1. Ba2Pd4Zn3Sn (P-4m2): r²SCAN heat of formation -0.6 eV per atom
2. ZrIrIn intermetallic (P-62m): r²SCAN heat of formation -0.7 eV per atom
3. Sr3CuFe2O9 (P-3m1): r2SCAN+U heat of formation -2.0 eV per atom
4. cerium scandium silicide (CeScSi) (I4/mmm): r²SCAN heat of formation -0.7 eV per atom
5. ordered Rb0.5K1.5PdAs (Pm): r2SCAN+rVV10 heat of formation -0.5 eV per atom
6. scandium platinum selenide (Sc$_7$Pt$_2$Se$_2$) (Imm2): r²SCAN heat of formation -1.2 eV per atom
7. AgCu2F8 (I222): r²SCAN heat of formation -1.4 eV per atom
8. Ba2SrIn2Bi4 (C2/m): r2SCAN+rVV10 heat of formation -0.8 eV per atom
9. Y$_4$PdIn$_{12}$ intermetallic (Im-3m): r²SCAN heat of formation -0.5 eV per atom
10. La$_3$Ir$_4$Ga$_7$ intermetallic (C2/m): r²SCAN heat of formation -0.7 eV per atom
11. MgZn$_2$Ga$_3$ intermetallic (Cmmm): r²SCAN heat of formation 0.0 eV per atom
12. Hf5TiN5 (C2/m): r²SCAN heat of formation -1.7 eV per atom
13. europium iridium boride (EuIr$_4$B$_4$) (P4$_2$/n): r²SCAN heat of formation -0.6 eV per atom
14. Cs2UB2O7 (C2/c): r²SCAN heat of formation -2.8 eV per atom
15. LaY$_2$Pd$_9$ intermetallic (P4/mmm): r²SCAN heat of formation -0.9 eV per atom
16. Ca$_6$Pb$_2$NH (Fm-3m): r²SCAN heat of formation -0.9 eV per atom
17. potassium silver plutonium bromide (K$_3$Ag$_2$PuBr$_9$) (C2/m): r2SCAN+U heat of formation -1.4 eV per atom
18. Zr2V6Sb9 (P4/nmm): r²SCAN heat of formation -0.3 eV per atom
19. barium gold tin germanide (BaAu$_2$SnGe) (P4/nmm): r²SCAN heat of formation -0.6 eV per atom
20. Ba$_2$Au$_2$In intermetallic (C2/c): r²SCAN heat of formation -0.7 eV per atom
21. rubidium sodium iron bromide (RbNaFeBr$_4$) (P2$_1$): r2SCAN+U+rVV10 heat of formation -1.4 eV per atom
22. YScRh4Ga2 (P4/mmm): r²SCAN heat of formation -0.9 eV per atom
23. cesium lithium americium oxide (CsLiAmO$_3$) (Cmcm): r²SCAN heat of formation -2.4 eV per atom
24. barium copper arsenide (BaCu$_4$As$_2$) (R-3m): r²SCAN heat of formation -0.4 eV per atom